With PBEsol + transition-state theory with r²SCAN vibrations, we obtain for Si_i in tetragonal molybdenum disilicide (I4/mmm) (remark: the same calculation in r2SCAN missed its lab check on diffusion in compounds) a base-10 logarithm of the point-defect diffusivity (cm²/s) at 300 °C for migration within the basal plane of -5.7.
Calculations on a single Ag adatom at a close-packed step of V(110) with transition-state theory on PBEsol (remark: the same calculation in r2SCAN+rVV10 missed its lab check on barriers) yield a terrace site-to-site jump frequency per path at 25 °C of 3.7e+08 s⁻¹, a terrace site-to-site jump frequency per path at 100 °C of 1.9e+09 s⁻¹, a terrace site-to-site jump frequency per path at 250 °C of 1.2e+10 s⁻¹ and a terrace site-to-site jump frequency per path at 400 °C of 3.3e+10 s⁻¹.
With RPBE//r²SCAN+rVV10, we obtain for the etch step (*Ge)(*GeH)GeCl2 → the surface without it + GeCl2(g) (GeCl2 leaving; once the site has reacted with 1 HCl) on Ge(110), with one H on each top Ge atom (1.36 nm² cell) (remark: not checked against measurements) a reaction energy to the pre-desorption adsorbed state of -0.55 eV.
With HSE06 on r²SCAN geometries, we obtain for a Ga atom (bonded to 4 O; 3.49 Å from the defect) at an O vacancy (charge +2; the missing O was bonded to 1 Ga and 2 Zn; nearest metals Zn at 2.4 Å, Zn at 2.5 Å, Ga at 3.0 Å, Zn at 3.1 Å and Ga at 3.3 Å) in amorphous 1:1:2 indium-gallium-zinc oxide (remark: such values missed their lab check; a learned potential made the glass) a ⁷¹Ga NMR quadrupolar coupling parameter C_Q of 19.9 MHz.
Calculations on the gas-phase protolysis SiCl(NH2)3 + NH3 → Si(NH2)4 + HCl with ωB97M-V//ωB97X-D3(BJ) (remark: this method missed its lab check on activation energies) yield a TS enthalpy at 298 K relative to separated reactants (singlet pathway, step 2 of 2) of 2.4 kJ/mol.
Calculations on the ligand transfer F* + Si(CH3)3(NMe2) → NMe2* + SiF(CH3)3, which hands NMe2 to a top Ga atom (originally bonded to 3 F and 2 O) on fluorinated β-Ga2O3 (010) surface with an F coverage of 11.6 nm⁻² (lateral cell area of 1.37 nm²) with r²SCAN+rVV10 (remark: this method missed its lab check on barriers; the surface is metastable, as it has a lower form) yield an intrinsic activation energy (relative to the adsorbed reactant) of 1.03 eV, a relative energy of the transition state, with the separated reactants as zero of -0.82 eV and an activation energy of the reverse reaction, measured from the adsorbed products of 0.47 eV.
Calculations on OH⁻ attack on an In(NH2)2(NH3)-NHIn(NH2)2(NH3) cluster representing InN with In–N bond rupture in aqueous medium (3 additional explicit water molecules, 1 M etchant, hydrolysis) with ωB97M-V/SMD//B3LYP-D4 (remark: this method missed its lab check; the metal has fewer neighbors than in many solids, so may react far more easily than its film; the metal may hold too few waters; ωB97M-V's barriers on metals are below measured ones; forms with a further bridge, which can be much lower, were left out) yield a free energy of activation ΔG_act (25 °C, max. rise from reactants or any prior minimum) of 44.4 kJ/mol and a log₁₀(k_TST/s⁻¹) per bond (25 °C, [etchant] = 1 M) of 5.0.
With RPBE//r²SCAN+rVV10, we obtain for the reaction O(surface) + Br2(g) → 2 Br(surface) + 1/2 O2(g) on initially bare monoclinic HfO2(-111), after replacing 6.9 O per nm² by 2 Br each (1.31 nm² cell) (remark: not checked against measurements; a rebuilt layer, which a real surface needn't reach) an integral reaction energy at this coverage, averaged from zero coverage of 1.38 eV.
With DFT-r2SCAN, we obtain for an In atom (neighbours O at 2.03, 2.15, 2.16, 2.18, 2.32 and 2.34 Å; nearest metal Ga at 2.97 Å; 2.87 Å from the defect) at interstitial H (charge +1; as a hydroxyl; nearest metals Ga at 2.2 Å, Zn at 2.4 Å, Ga at 2.7 Å, In at 2.8 Å and In at 2.9 Å) in amorphous 1:4:1 indium-gallium-zinc oxide (remark: such values missed their lab check, which had only other elements; a learned potential made the glass) a ¹¹⁵In quadrupole coupling C_Q (eQV_zz/h) of -225 MHz and a η (EFG) of 0.30.
With ωB97M-V/SMD//B3LYP-D4 with 12 explicit outer waters and a learned potential's vibrations, we obtain for the aqueous conversion of [Fe(C7H4O3)(H2O)4]⁺ (octahedral, sextet, ligand bound by 1 carboxyl O and 1 phenolic O) to [Fe(C7H5O3)(OH)(H2O)4]⁺ (octahedral, sextet, ligand bound by 1 carboxyl O, protonated at phenolic O) (balanced by liquid water; ligand, in any protonation state: salicylate) (remark: not checked against measurements; unsure by about 10 kJ/mol) a standard Gibbs energy difference (products − reactants) at 25 °C of 34.0 kJ/mol.
Calculations on a Zn atom (bonded to 4 O; 3.90 Å from the defect) at an O vacancy holding one H (charge +1; as H on metal; the missing O was bonded to 4 Zn; nearest metals Zn at 1.9 Å, Zn at 2.0 Å, Zn at 2.1 Å, Zn at 2.1 Å and Zn at 3.5 Å) in amorphous In-Zn oxide (In:Zn = 1:5) with DFT-r2SCAN (remark: such values missed their lab check; a learned potential made the glass) yield a zinc-67 quadrupolar coupling C_Q of -23.6 MHz and a η (EFG) of 0.12.
Calculations on CH3CHCH2(ads) on the mixed Si–Ti termination of C54-TiSi2(131) (unit cell edges a < b < c) with rev-vdW-DF2 (remark: this method missed its lab check on binding energies) yield a ΔG_ads (harmonic approximation, 200 °C, 10 Pa) of 0.07 eV, a ΔG_ads (harmonic approximation, 300 °C, 10 Pa) of 0.36 eV and a ΔG_ads (harmonic approximation, 400 °C, 10 Pa) of 0.64 eV.
Calculations on a Ga atom (bonded to 4 O; 3.71 Å from the defect) at an O vacancy holding one H (charge -1; as H on metal; the missing O was bonded to 3 Ga; nearest metals Ga at 1.6 Å, Ga at 2.1 Å, Ga at 2.9 Å, In at 3.1 Å and In at 3.4 Å) in a-In-Ga-O (cation ratio In:Ga = 1:2) with LAK on r²SCAN geometries (remark: such values missed their lab check; a learned potential made the glass; metals trap two of the electrons, and in HSE06 such forms are almost never as stable as charge +1; includes a lasting rearrangement of the glass) yield a ⁷¹Ga NMR quadrupolar coupling parameter C_Q of -14.8 MHz.
Calculations on one impact of a neutral 75 eV Ar atom on clean (0001)-oriented ruthenium surface (0° off normal, aimed 0.1 Å from the center of the most open top-layer hollow, initial line of flight 1.46 and 1.58 Å from two top Ru atoms, T_sub = 0 K, depth w.r.t. the uppermost host atom (+ below, − above)) with r²SCAN molecular dynamics (remark: one trajectory, not a mean) yield a kinetic energy of the projectile at t = 112.4 fs of 8.84 eV.
Calculations on an Al atom replacing Mo at the coincident-lattice interface between tetragonal MoSi2(110) and the (0001) face of Ru (substitution on the most open Mo site at one solute atom per 1.24 nm², 7:19 surface-cell supercell, twisted 4.2°, Ru strained by 1.6% and 1.3%) with DFT-r2SCAN (remark: not checked against measurements; an idealized interface, with no sites tried inside the Ru; a lower structure may exist; a lower, rearranged form isn't counted) yield an energy change on moving the solute from a substitutional site in bulk MoSi2 to the segregation site of -2.36 eV.
Calculations on Al(CH3CH(CH2)CH3)2F* → Al(CH3CH(CH2)CH3)2* + F* on the Al-terminated D0₂₃ ZrAl3(110) surface with r²SCAN+rVV10//rev-vdW-DF2 (remark: the same calculation in rev-vdW-DF2 missed its lab check) yield a forward activation barrier from the adsorbed reactant of 0.50 eV and a saddle-point energy with respect to the gaseous reactant of -1.48 eV.
With PBEsol on HSE06 geometries, we obtain for the Ca_Al–N_O pair in α-alumina (charge -1, spin 1/2, about C1 symmetry, nucleus: Al with 1 N at 1.86 Å and 5 O at 1.87 to 2.01 Å, 1.86 Å from the atom with the most spin) an aluminum-27 nuclear quadrupole coupling eQV_zz/h of -9.30 MHz and a site spin magnetisation (Voronoi-cell integration) of 0.001 electrons.
Calculations on an O atom (bonded to 3 In; 3.17 Å from the defect) at an O vacancy holding one H (charge +1; as H on metal; the missing O was bonded to 3 In and 1 Ga; nearest metals In at 2.1 Å, In at 2.3 Å, In at 2.3 Å, Ga at 2.4 Å and Ga at 3.7 Å) in amorphous 3:2:1 indium-gallium-zinc oxide with LAK on r²SCAN geometries (remark: such values missed their lab check; a learned potential made the glass) yield a ¹⁷O C_Q of 4.20 MHz.
With DFT-r2SCAN, we obtain for an O atom (bonded to 4 In; 3.71 Å from the defect) at interstitial H (charge +1; as a hydroxyl; nearest metals In at 2.7 Å, In at 2.7 Å, In at 2.9 Å, Zn at 3.1 Å and In at 3.1 Å) in amorphous 10:1:1 indium-gallium-zinc oxide (remark: not checked against measurements; a learned potential made the glass; without the cell's charged background, about 0.2 eV higher per unit of positive charge; with the core hole its sign may differ) an initial-state oxygen 1s core-electron binding energy minus its mean value in the film without defects of 0.19 eV and an O 1s binding energy shift without final-state effects, relative to the same atom in the absence of the defect of 0.01 eV.
With r²SCAN molecular dynamics, we obtain for one impact of a neutral 25 eV F atom on substrate-free single-layer h-BN (incident along the normal, aimed at a point 0.1 Å from the highest B atom, on a line that passes 0.10 Å from B at the top and 1.38 Å from N at the top, slab at 0 K) (remark: an atom too slow to escape was removed all the same; one trajectory, not a mean) a final Ek(remaining atoms) at t = 595 fs of 7.16 eV, a ΔE_pot at end of run (595 fs) of 8.31 eV and an energy dissipated by the damping representing the surrounding solid by the end of the 595 fs run of 9.59 eV.
Calculations on C_i in cubic titanium nitride (Fm-3m) (most stable site, C taken from diamond) with r²SCAN+rVV10 on rescaled r²SCAN geometries (remark: not checked against measurements) yield a solution energy without ZPE correction of 5.70 eV.
Calculations on the ligand transfer F* + AlCl(CH3)2 → CH3* + AlFCl(CH3), which hands CH3 to a top Sc atom (originally bonded to 5 F; already with 2 CH3 in place of as many F) on (100) ScF3 at the fivefold site (lateral cell area of 1.62 nm²) with r²SCAN+rVV10 (remark: this method missed its lab check on barriers; a lower path may exist; other bonds change too; the product has a lower form) yield an effective barrier including desorption, defined as the largest rise from any state to a later state of 3.86 eV.
With harmonic transition-state theory on r²SCAN+rVV10//rev-vdW-DF2, we obtain for the dissociation of Mo(NH3)(PF3)5* into Mo(NH3)(PF3)4* and PF3* on Mo/N-terminated β-Mo2N(001) (remark: the same calculation in rev-vdW-DF2 missed its lab check on barriers; may include the slab's own magnetism; a lower path, on which other bonds change too, may exist; only an estimate, as no saddle converged) a log10(kf/s⁻¹) at 200 °C of 1.7, a log10(kf/s⁻¹) at 300 °C of 4.0, a log10(kf/s⁻¹) at 400 °C of 5.5 and a log10 kb (s⁻¹ per site, unit coverages) at 300 °C of -13.7.
With rev-vdW-DF2, we obtain for H loss from SiH3Cl* to give SiH2Cl* and H* on the Si-terminated (110) facet of Mo3Si already carrying 7.4 Br adatoms per nm² (simulation cell of 1.35 nm² in the surface plane) (remark: the layer rearranges into a higher form than its reference, and a lower one may exist) a Si-H bond length in the transition state (breaking bond) of 2.07 Å, an imaginary frequency of the transition state (magnitude, rigid slab) of 410 cm⁻¹, a net Bader charge of the adsorbate at the transition state of -0.36 e and a zero-point energy correction to the forward activation energy of -0.06 eV.
With PBEsol ΔSCF on r²SCAN+rVV10 geometries, we obtain for an N atom (in C6H18N3Sn; bonded to 2 C and Sn, and to Si of the surface) of reacted Sn(NMe2)4 (split into C6H18N3Sn (on Ge and Si) and C2H6N (on Si)) on bare Si0.5Ge0.5(100), with buckled dimers (p(2×2)) (coverage 0.82 per nm²) (remark: its lab check passed, but had no case like this; one random arrangement of the alloy; other products may be lower) a N 1s core ionization energy (relative to the vacuum level of the surface with no adsorbate, calibrated using one experimental peak) of 404.29 eV.
Calculations on the reaction of [MoO3(C6H4O2)]²⁻ with C6H6O2 in water to give [MoO2(C6H4O2)2]²⁻ and H2O (ligand, in any protonation state: catecholate) with LC-ωPBE-D3(BJ)/SMD//B3LYP-D4 with no outer waters (remark: not checked against measurements, and ωB97M-V/SMD's mean absolute error on binding constants is 9.3 log units) yield a logarithmic equilibrium constant log K at 25 °C of 2.8.
Calculations on an Au substitutional paired with vanadium in an interstitial position in silicon (charge +2, spin 1, about C2v symmetry, nucleus: Si with 4 Si at 2.35 to 2.42 Å and 1 V at 2.77 Å, 2.77 Å from the atom with the most spin, mean of 4 alike) with DFT-HSE06 (remark: the isotropic part lacks core polarization) yield a ²⁹Si Fermi contact term of -1.33 MHz and an axial component b of the ²⁹Si hyperfine tensor (A∥ = a + 2b) of -4.11 MHz.
With r²SCAN molecular dynamics, we obtain for the recoil ejection of S2MoF3 from the surface of F-dosed single-layer MoS2, 2.9 F per nm² (single trajectory, recoil energy 4.113 eV, whole S2MoF3 group kicked along the outward surface normal, 2 S–Mo bonds to the surface, group's S atom 3.93 Å below the topmost atom, 1.40 nm² cell, 0 K) a F_restoring on S2MoF3 at t = 27.66 fs of 2.04 eV/Å, a F_restoring on S2MoF3 at t = 60.35 fs of 2.24 eV/Å, a F_restoring on S2MoF3 at t = 99.58 fs of 1.97 eV/Å and a F_restoring on S2MoF3 at t = 158.42 fs of 0.26 eV/Å.
Calculations on N_O in anatase titanium dioxide (I4_1/amd) (total magnetic moment 2 μB for q = +3 and 1 μB for q = +2, metastable configuration at q = +3) with DFT-r2SCAN (remark: one charge is never the lowest (negative U); a lower electronic state was found; such values missed their lab check) yield a relaxation energy in charge state +2, from the equilibrium geometry of charge state +3 of 1.43 eV.
With RPBE//r²SCAN+rVV10, we obtain for the ligand transfer F* + Al(C2H5)3 → C2H5* + AlF(C2H5)2, which hands C2H5 to a top Zn atom (originally bonded to 4 F and 1 O) on fluorinated wurtzite ZnO(10-10), with 11.9 F per nm² (1.34 nm² cell) (remark: not checked against measurements; the surface is metastable, as it has a lower form) an energy of the most strongly bound state found relative to the separated reactants of -0.57 eV and a reaction energy from the most strongly bound state found to the separated products of 0.12 eV.
With HISS, we obtain for N_i near the a-HfO2/a-InGaZn4O7 interface (0.6 Å into the amorphous HfO2 from interface 2, bonded to 3 O at charge +5, bonded to 1 Hf + 1 In + 1 O + 1 Zn at charge -1, Fermi level at the VBM of amorphous InGaZn4O7, against N2 molecules) (remark: one site in one model; its depth differs with its charge; not checked against measurements) an E^f (q = +2) of -2.10 eV.
With PBEsol on r²SCAN geometries, we obtain for a PKA on the O sublattice of IGZO (layered Ga/Zn-ordered structure (b < a < c), PKA bonded to 1 Ga and 3 In, 182-atom supercell at 0 K, recoil along [1 -0.25 -0.31], 65° from aiming at a bonded neighbour, passing 0.7 Å from the O atom 4.5 Å ahead, one trajectory after a 13.1 eV recoil) (remark: not checked against measurements; may be off, as a trajectory didn't conserve energy well; may depend on the k-points and the cell's size) an excess potential energy ΔE_pot over the pristine lattice at the trajectory's highest-energy snapshot of 8.70 eV.